DFT results

formula; space group; case; method; mean outward NN displacement Δr around the defect [angstrom]; maximum host-atom displacement [angstrom]
tetragonal LaMn2Ge2; I4/mmm; neutral Ge vacancy defect (VGe), supercell size: 25 atoms; PBE; -0.035; 0.101